{"compound": "SbBN2", "space_group": "P3m1", "method": "rev-vdW-DF2", "electronic density of states near the Fermi level (within about 0.4 eV) [states/eV per atom]": 0.194}
{"compound": "ordered In0.5Ga0.5P", "space_group": "P3m1", "system": "uniaxially strained by +2% along [11-20]", "method": "GFN1-xTB (tight binding)", "strain energy [meV/atom]": 2.519, "σ_uniaxial (tensile > 0) [GPa]": 1.690}